When InGa3P4 (P-4m2) is calculated with DFT-LDA (remark: doubtful), the mean electron effective mass is 0.09 m_e.
When calcite CCaO3 (+3% [0001] uniaxial strain) is calculated with DFT (PBEsol) (remark: doubtful), the mean electron effective mass is 1.74 m_e.
We ran DFT (PBE) on cubic CdTe and found that its mean electron effective mass is 0.05 m_e. In experiments on it, the electron mass is 0.1 m_e (298 K).
When B3N2P (I-4m2) is calculated with DFT-LDA, the mean electron effective mass is 0.41 m_e.
We ran DFT (PBEsol) on CsCl-type IRb and found that its mean electron effective mass is 0.27 m_e. Experiment gives IRb (Fm-3m) an electron mass of 0.72 m_e (polaron mass, low temperature, cyclotron resonance).
When Mg2O6SnTi (R3, No. 146) is calculated with mBJ (remark: doubtful), the mean electron effective mass is 2.36 m_e.
We ran TASK on Ca3NSb (Pm-3m, No. 221) (-1.6% [001] uniaxial strain) and found that its mean electron effective mass is 0.26 m_e.
We ran WC on wurtzite OZn (P6_3mc, No. 186) (+1.2% (0001) biaxial strain) and found that its mean electron effective mass is 0.13 m_e. Experimentally, unstrained OZn (wurtzite, P63mc) has an electron mass of 0.27 m_e.
We ran DFT (PBEsol) on AlBNP (P3m1) (-1% uniaxial strain along [11-20]) and found that its mean electron effective mass is 0.42 m_e.
When AgNO3 (R-3c, No. 167) is calculated with DFT-LDA (remark: doubtful), the mean electron effective mass is 2.40 m_e.
We ran DFT (PBE) on MgO (Fm-3m) (at 1.5 GPa) and found that its mean electron effective mass is 0.34 m_e.
We ran DFT (PBE) on rhombohedral AlF3 and found that its mean electron effective mass is 0.55 m_e.